- ZnNiIrTa (I-4m2, No. 119): DFT (r2SCAN) (remark: doubtful) Drude plasma energy (along c) 1.256 eV
- PtCoO2 (R-3m): DFT (r2SCAN) (remark: doubtful: two programs disagree under PBEsol) Drude plasma energy (along c) 0.121 eV, resistivity times mean free path, ρλ (along c) 35100 10⁻¹⁶ Ω m²
- Au2Ir (I4/mmm, No. 139): DFT (r2SCAN) Drude plasma energy (along c) 5.158 eV, resistivity times mean free path, ρλ (mean over directions) 8.704 10⁻¹⁶ Ω m², resistivity times mean free path, ρλ (in the basal plane) 7.542 10⁻¹⁶ Ω m², resistivity times mean free path, ρλ (along c) 12.58 10⁻¹⁶ Ω m²
- CuNiSr2As2 (P-6m2, No. 187), keeping the Sr2NiCuP2 lattice: DFT (r2SCAN) (remark: doubtful: two programs disagree under PBEsol) Drude plasma energy (along c) 0.135 eV, resistivity times mean free path, ρλ (along c) 19620 10⁻¹⁶ Ω m²